Calculated properties

## AlN(10-10) with 1 ML NH2 atop surface Al and 1 ML H atop surface N (one per site), loss peak (mostly the symmetric N-H stretch of weakly hydrogen-bonded NH2 bonded to Al) in the infrared difference spectrum (after less before, reacting groups only, field normal to the surface, 20 cm-1 line width) of the step N-H* + HfCl4 → N-HfCl3* + HCl, in-plane cell area of 0.9 nm²
r2SCAN+rVV10 results
remark: noisy force constants; the product may have lower forms
harmonic wavenumber: 3443 cm-1

## an O vacancy holding one H in amorphous InGaZnO4 of low density (5.53 g/cm³), mean over 3 sites with 2 In + 1 Ga around the site, Fermi level at the conduction band minimum, against ½O2 and ½H2
hybrid DFT (HSE06) results
remark: a learned potential made the glass; not checked against measurements
formation energy (charge +1): 2.82 eV

## a-In-Zn-O (cation ratio In:Zn = 1:3), Zn atom (bonded to 4 O; 3.41 Å from the defect) at an O vacancy holding two H (charge +2; as one H on metal and a hydroxyl; the missing O was bonded to 2 In and 2 Zn; nearest metals Zn at 1.8 Å, Zn at 2.3 Å, In at 2.5 Å, In at 2.6 Å and Zn at 2.8 Å)
HSE06 on r2SCAN geometries results
remark: such values missed their lab check; a learned potential made the glass
quadrupole coupling C_Q of ⁶⁷Zn: 36.0 MHz

## the gas-phase ion-pair formation e⁻ + TiF2Cl2 → TiFCl2⁺ + F⁻ + e⁻
ωB97M-V//ωB97X-D3(BJ) results
remark: not checked against measurements
thermochemical threshold energy at 0 K: 11.29 eV

## W(CH3C(CH2)(CH3)N)((CH3)3CN)(N(CH3)2)2 adsorbed on W(110)
optB88-vdW//rev-vdW-DF2 results
remark: the same calculation in rev-vdW-DF2 missed its lab check
formation energy (against W(s), CH4(g), NH3(g) and H2(g)): 5.19 eV

## Mo (Im-3m), freestanding [100]-oriented nanowire, 0.75 nm in diameter,, 9 atoms per period
RPBE on rescaled r2SCAN geometries results
remark: not checked against measurements
excess energy over the bulk crystal (0 K): 1.443 eV/atom
excess energy per nominal surface area (0 K): 2.75 J/m²

## a shorted capacitor of tetragonal (P4mm) BaTiO3 (001) between V(001) electrodes, 17 cation planes thick, ending in BaO, bcc V strained to fit the film, abrupt single-domain model
r2SCAN+rVV10 results
remark: not checked against measurements
lower principal strain of the electrode to fit the film (positive if tensile): -5.9 %
higher principal strain of the electrode to fit the film (positive if tensile): -5.9 %

## HfZrO4 (Cmmm), Er on Hf's site
hybrid DFT (HSE06) results
remark: a lower state may be missing; a charge may not be stable; the carriers may be the host's own; the host's gap may be too narrow; not checked against measurements; 4f levels left out
transition level above valence band (+1/0): 0.30 eV
transition level below conduction band (+1/0): 5.02 eV

## protolytic elimination of CH4 from Al(CH3)3 + HI to form Al(CH3)2I in the gas phase
r2SCAN-D4//ωB97X-D3(BJ) results
remark: the same calculation in ωB97M-V missed its lab check on activation energies
activation enthalpy at 298 K (from separated reactants, singlet path): -16.7 kJ/mol

## Co–Ta pair (neutral atoms, isolated), lowest state found, referenced to the free atoms
scalar-relativistic ωB97M-V results
remark: not checked against measurements
interaction energy (0.3 Å apart): 10741.9 eV
interaction energy (0.35 Å apart): 7100.7 eV
interaction energy (0.4 Å apart): 4784.1 eV
interaction energy (0.45 Å apart): 3321.8 eV
interaction energy (0.5 Å apart): 2372.4 eV
interaction energy (0.6 Å apart): 1271.8 eV

## rutile TiO2 with 1 Ti replaced by Ge in a supercell of 8 formula units, (101) film coherently strained to MoO2, space group P1, axes of the ideal rutile cell
DFT (LDA) results
remark: the same calculation in r2SCAN+rVV10 missed its lab check; the cell is polar, so this may be a frozen ferroelectric's response; r2SCAN+rVV10 missed a lab check of how strain shifts anatase's soft mode; undoped rutile TiO2 comes out much too soft
soft-mode frequency along a: 47 cm-1
soft-mode frequency along b: 47 cm-1
soft-mode frequency along c: 75 cm-1
soft-mode share of the ionic permittivity along a: 0.11
soft-mode share of the ionic permittivity along b: 0.16
soft-mode share of the ionic permittivity along c: 0.21

## [Ge(OH)4] (solvent: water), tetrahedral coordination, spin singlet
B3LYP-D4/C-PCM with 12 explicit outer waters results
mean bond length from Ge to hydroxide: 1.773 Å
mean number of hydrogen bonds donated to the outer waters: 4
mean number of hydrogen bonds accepted from the outer waters: 4.3

## gas-phase electron-impact dissociative ionization ZnCl(NC4H8) + e⁻ → NC4H8⁺ (rearranged) + ZnCl + 2e⁻, ligand: pyrrolidino
PBE0-D3(BJ)//ωB97X-D3(BJ) results
remark: not checked against measurements
thermochemical threshold energy at 0 K: 7.93 eV

## gaseous Ga(vinyl)3, name: trivinylgallium
PBE0-D3(BJ)//ωB97X-D3(BJ) results
remark: not checked against measurements
vertical ionization energy: 9.36 eV
adiabatic ionization energy: 8.55 eV
adiabatic electron affinity: 0.35 eV
anion vertical detachment energy: 0.84 eV

## polar Pca2₁ HfO2 containing La on 12.5% of cation sites together with compensating O-site vacancies on 3.12% of O sites, fully relaxed Hf28La4O62 supercell, one special quasi-random structure
r2SCAN+rVV10 results
volume per cation site: 34.52 Å³
mean polar displacement of the anions from their fluorite sites: 0.217 Å

## hydrogen interstitial defect in amorphous In-Ga-Zn oxide of metal composition In:Ga:Zn = 1:2:1, site-averaged (n = 5), hydroxyl O bound to 1 In and 1 Ga
hybrid DFT (HSE06) results
remark: a learned potential made the glass; not checked against measurements
lowest single-hop barrier (charge +1, the proton moves to another O): 0.88 eV

## amorphous HfF4, ligand transfer F* + HCl → Cl* + HF, which hands Cl to a top Hf atom (originally bonded to 6 F), 1.39 nm² cell
rev-vdW-DF2//r2SCAN+rVV10 results
remark: not checked against measurements; one site of one small amorphous model
adsorption energy before reaction (negative if bound): -0.42 eV
reaction energy (from the separated reactants to the separated products): 0.21 eV
reaction energy (from the separated reactants to the adsorbed products, before desorption): -0.22 eV
desorption energy of the gaseous product: 0.43 eV

## amorphous SiO2 slab bearing 4.1 OH per square nanometer of surface, band of the O-H stretch of hydrogen-bonded OH bonded to Si (the lower in wavenumber of 2 such; one mode per cell) at the reacting site before the step O-H* + SiMe2(NMe2)2 → O-SiMe(NMe2)2* + CH4, in-plane cell area of 1.5 nm²
DFT-PBEsol results
remark: one small patch, and a learned potential made the glass
mean length of the stretching bonds: 1.000 Å

## clean RuAl(110), reacted ClF3 (split into Cl (on Al and Ru), F (on Al and Ru) and 2 × F (on Al)), at a coverage of 1.00/nm²
r2SCAN on r2SCAN+rVV10 geometries results
remark: other products may be lower
work function with the adsorbate: 5.26 eV

## In at the coincidence interface of Cu(111) with N-terminated TiN(111), one solute atom per 0.66 nm², matched at 4:3 surface cells, rotated by 30°, TiN strained by -2.4% and -2.4%
DFT (r2SCAN) results
remark: this method missed its lab check; an idealized interface, with no sites tried inside the TiN
Rice-Wang change in the work of separation per solute atom (negative if embrittling) (solute on the TiN fracture surface): -1.91 eV
change in the work of separation per area (solute on the TiN fracture surface): -0.46 J/m²

## dissociative electron ionisation of an isolated NbCl3 molecule into NbCl2⁺, atomic chlorine and 2 outgoing electrons
PBE0-D3(BJ)//ωB97X-D3(BJ) results
remark: not checked against measurements
thermochemical threshold energy at 0 K: 12.34 eV

## CH2CO adsorbed on Pt(111)
rev-vdW-DF2 results
remark: this method missed its lab check
adsorption energy (negative if bound): -1.85 eV
formation energy (against CH4(g), H2O(g) and H2(g)): 2.01 eV

## aqueous cleavage of the Si-O bond of Si(CH3)3-OSi(OH)3 (a cluster model of a silylated oxide or low-k film) by HF with H3PO4, adduct-free direct pathway, 1 M etchant as a preformed complex, 3 added explicit waters
ωB97M-V/C-PCM//B3LYP-D4 results
remark: this method missed its lab check
Gibbs energy of the reactant complex relative to the separated reactants (25 °C): 17.8 kJ/mol
Gibbs energy of the transition state relative to the separated reactants (Si-F forms, Si-O breaks and 2 H transfers, 25 °C): 102.6 kJ/mol
Gibbs energy of the product complex relative to the separated reactants (25 °C): 15.6 kJ/mol

## gadolinium-doped wurtzite GaN (8.33% of cation sites), fully relaxed, single Ga44Gd4N48 SQS, single domain
DFT-PBEsol results
remark: not checked against measurements
elastic constant C11: 302 GPa
elastic constant C12: 127 GPa
elastic constant C13: 103 GPa
elastic constant C33: 316 GPa
elastic constant C44: 80 GPa